Simulation summary

Within r2SCAN, Pt on Ge's site in zinc-blende GeSi (F-43m) (ordered model, neutral) (remark: rough, as its electronic state depends on the k-points) is found to have a Pt–Si distance to the 3 nearest Si neighbors of 2.33 angstrom and a distance between Pt and its 4th closest Si neighbour of 2.34 angstrom.